Within ωB97M-V//ωB97X-D3(BJ), the dissociation of SnCl2Br2⁻ into SnCl2Br⁻ and Br in the gas phase (remark: not checked against measurements) is found to have a fragmentation energy at 0 K of 1.43 eV. Within ωB97M-V//ωB97X-D3(BJ), the gas-phase dissociation TiCpH2⁻ → TiH2 + Cp⁻ (remark: not checked against measurements; unsure, as CCSD(T) disagrees) is found to have a fragmentation energy at 0 K of 3.24 eV. Within ωB97M-V//ωB97X-D3(BJ), the gas-phase dissociation Ti(NMe2)(OH)3⁻ → Ti(NMe2)(OH)2 + OH⁻ (remark: not checked against measurements) is found to have a fragmentation energy at 0 K of 3.26 eV. the gas-phase dissociation RuCpH(CO)2⁻ → RuCpH(CO)⁻ + CO was studied in ωB97M-V//ωB97X-D3(BJ) (remark: not checked against measurements; the ion is at best metastable; a dipole-bound anion wouldn't show in this basis), where its fragmentation energy at 0 K equals 0.83 eV. the gas-phase dissociation Al(OMe)⁺ → Al + OCH3⁺ (rearranged) was studied in ωB97M-V//ωB97X-D3(BJ) (remark: not checked against measurements), where its fragmentation energy at 0 K equals 3.40 eV. the gas-phase dissociation SiEt2Cl2⁺ → SiEt2Cl⁺ + Cl was studied in ωB97M-V//ωB97X-D3(BJ) (remark: not checked against measurements), where its fragmentation energy at 0 K equals 1.88 eV. the gas-phase dissociation C2HF5⁺ → CHF2CF2⁺ + F (parent molecule: pentafluoroethane) was studied in ωB97M-V//ωB97X-D3(BJ) (remark: not checked against measurements), where its fragmentation energy at 0 K equals 2.30 eV. Within ωB97M-V//ωB97X-D3(BJ), the gas-phase dissociation SiF3(Me-amd)⁻ → SiF3 + Me-amd⁻ (Me-amd: N,N'-dimethylacetamidinato) (remark: not checked against measurements; the ion is at best metastable; a dipole-bound anion wouldn't show in this basis) is found to have a fragmentation energy at 0 K of 3.03 eV.